Computed values

CaIrO4 (space group Pc, monoclinic) | HSE06 | electron mass in the lightest direction: 0.85 m_e | electron mass in the heaviest direction: 12 m_e | electron density of states mass: 2.2 m_e | effective density of conduction states at 300 K: 7.9e+19 per cm³ | hole mass: 4.4 m_e | hole mass in the lightest direction: 2.8 m_e
LaBiS (space group P4/nmm) | r2SCAN+rVV10 | states at the Fermi level: 0.11 per eV per atom
La3MgZn2 (space group P4/mmm) | r²SCAN | field gradient Vzz (Mg): 0.24 ×10²¹ V/m² | field gradient's asymmetry (Mg): 0.00 | quadrupole coupling size (Mg): 1.14 MHz | highest NQR line (Mg): 0.341 MHz | field gradient Vzz (Zn): 0.03 ×10²¹ V/m²
Na2Co(NO3)4 (space group P21/c) | r2SCAN+U shifted to the HSE06 gap | refractive index at long wavelengths: 1.61 | electronic permittivity: 2.58 | refractive index at 589 nm: 1.63 | birefringence at long wavelengths: 0.025 | birefringence at 589 nm: 0.026 | Abbe number: 34
K2NiWO2(PO4)2 (space group P41212, tetragonal) | r2SCAN+U | volume: 14.1 Å³/atom
LaZnAlGe2 (space group P3m1, trigonal) | r²SCAN | reflectance (450 nm): 51 % | reflectance (550 nm): 48 % | reflectance (633 nm): 46 % | reflectance (650 nm): 46 %
Fe4B3 (space group Pnma) | r²SCAN | states at the Fermi level per eV per atom of its element (Fe 3d): 0.59 | states at the Fermi level per eV per atom of its element (B 2p): 0.14
ZnNi2O4 (space group I41/a) | r2SCAN+U | bulk over shear modulus: 2.75 | longitudinal sound speed: 6.89 km/s | transverse sound speed: 3.41 km/s | mean sound speed: 3.83 km/s | Debye temperature: 532 K | minimum lattice thermal conductivity: 1.7 W/(m K)
Ti2Rh3Zn (space group P-3m1) | r²SCAN | electrons per atom (filled shells, Ti 3d): 2.8 | band centre from the Fermi level (filled shells, Ti 3d): -3.13 eV | electrons per atom (filled shells, Rh 4d): 8.4 | band centre from the Fermi level (filled shells, Rh 4d): -3.49 eV | electrons per atom (filled shells, Zn 3d): 10 | band centre from the Fermi level (filled shells, Zn 3d): -7.56 eV
Sr3Ni4Al2 (space group C2/m, monoclinic) | r²SCAN | elastic constant (C44): 31.4 GPa | elastic constant (C55): 17.0 GPa | elastic constant (C66): 19.3 GPa | elastic constant (C15): -8.8 GPa | elastic constant (C25): 1.1 GPa | elastic constant (C35): -4.4 GPa
AgPtCl2F4 (space group C2/m) | r²SCAN | volume: 16.3 Å³/atom
Rb5PdAuO2 (space group P4/mmm) | r2SCAN+rVV10 | electrons per atom (filled shells, Rb 4p): 5.9 | band centre from the Fermi level (filled shells, Rb 4p): -12.27 eV | electrons per atom (filled shells, Pd 4d): 9.2 | band centre from the Fermi level (filled shells, Pd 4d): -1.67 eV | electrons per atom (filled shells, Au 5d): 9.9 | band centre from the Fermi level (filled shells, Au 5d): -4.33 eV
KTl2CrCl6 (space group P21/c, monoclinic) | r2SCAN+U+rVV10 | sizes of spin moments (with spin-orbit coupling, Cr): 2.73 μB | net spin moment (with spin-orbit coupling): 3.00 μB per formula unit
Ta3SnC2 (space group P63/mmc, hexagonal) | r²SCAN | electrons per atom (filled shells, Ta 5d): 3.9 | band centre from the Fermi level (filled shells, Ta 5d): -4.17 eV | electrons per atom (filled shells, Sn 5s): 1.4 | band centre from the Fermi level (filled shells, Sn 5s): -8.48 eV | electrons per atom (filled shells, Sn 5p): 2.7 | band centre from the Fermi level (filled shells, Sn 5p): -4.58 eV
Rb4Ce3TbS8 (space group R-3m, rhombohedral) | HSE06 (remark: 4f levels left out) | calculated band gap: 2.88 eV
Y6Au5Zn (space group Cmmm, orthorhombic) | r²SCAN | absorption of a small sphere in water (400 to 700 nm): 27 μm²/μm³ | absorption of a small sphere in water (700 to 1350 nm): 7.7 μm²/μm³